formula & case & theory & remark & result \\
\hline
amorphous SiO2 with 4.1×10¹⁴ OH/cm² & reaction [C5H9O2]* + Mo(CO)6 → [C5H9O2]Mo(CO)5* + CO at a full inhibitor layer of pivalic acid (bound by tBuCOOH + OH* → C5H9O2* + H2O; 2.8 per nm²), less one molecule per cell,, 1.45 nm² surface unit cell, gas-phase pressure of 10 Pa & transition-state theory on rev-vdW-DF2//r²SCAN+rVV10 & not checked against measurements; an unconfirmed saddle; one patch of a glass that a learned potential made; the separated products may be too high; the slab has a lower form; with estimated vibrations & log10 of the net rate per site in s⁻¹, ignoring competing reactions (150 °C) -9.8; log10 of the net rate per site in s⁻¹, ignoring competing reactions (250 °C) -7.9; log10 of the net rate per site in s⁻¹, ignoring competing reactions (350 °C) -6.6 \\
amorphous Si3N4 with surface densities of 4.3 NH2 and 4.3 NH per nm² & reaction N-H* + WF6 → N-WF5* + HF, 1.16 nm² surface unit cell, gas-phase pressure of 10 Pa & transition-state theory on r²SCAN+rVV10 & this method missed its lab check on sticking probabilities; its edge-sharing tetrahedra may be unusually reactive; one patch of a glass that a learned potential made; the adsorbed molecule has a nearly broken bond; the saddle may be that of another motion; the slab has a lower form & log10 of the net rate per site in s⁻¹, ignoring competing reactions (150 °C) 4.1; log10 of the net rate per site in s⁻¹, ignoring competing reactions (250 °C) 4.0; log10 of the net rate per site in s⁻¹, ignoring competing reactions (350 °C) 3.7; log10 of the net rate per site in s⁻¹, ignoring competing reactions (450 °C) 3.5 \\
surface-hydroxylated (-111)-oriented monoclinic HfO2 carrying 2.3 terminally bound and 2.3 bridged OH per nm² & reaction O-H* + Hf(NMe2)4 → O-Hf(NMe2)3* + HNMe2 (Hf(NMe2)4 = tetrakis(dimethylamido)hafnium), 1.31 nm² surface unit cell, gas-phase pressure of 10 Pa & transition-state theory on rev-vdW-DF2//r²SCAN+rVV10 & this method missed its lab check on sticking probabilities & log10 of the net rate per site in s⁻¹, ignoring competing reactions (150 °C) 4.1; log10 of the net rate per site in s⁻¹, ignoring competing reactions (250 °C) 4.1; log10 of the net rate per site in s⁻¹, ignoring competing reactions (350 °C) 4.0; log10 of the net rate per site in s⁻¹, ignoring competing reactions (450 °C) 4.0 \\
bare Cu(111) & reaction C4H10N* + H2 → BuNH2 + H* at a full inhibitor layer of butylamine (bound by BuNH2 → C4H10N* + ½ H2; 6.1 per nm²), 1.48 nm² cell, gas at 10 Pa & transition-state theory on optB88-vdW//r²SCAN+rVV10 & r2SCAN+rVV10 missed its lab check on layers' densities and losses; a higher saddle may lie on the way; an unconfirmed saddle; the saddle may be that of another motion; with estimated vibrations & log10 of the net rate per site in s⁻¹, ignoring competing reactions (150 °C) -6.3; log10 of the net rate per site in s⁻¹, ignoring competing reactions (250 °C) -4.3; log10 of the net rate per site in s⁻¹, ignoring competing reactions (350 °C) -3.0; log10 of the net rate per site in s⁻¹, ignoring competing reactions (450 °C) -2.0 \\